Task: estimate the r2SCAN result for Mg solute at the Σ3 (111)[1-10] STGB in fcc Ir (most stable solute configuration, Γ = 1/0.77 atoms/nm²).
Answer: nearest Ir neighbor distance of the Mg solute 2.73 Å, Bader charge of solute Mg 1.64 e and site volume of the Mg solute from Voronoi tessellation 14.4 Å3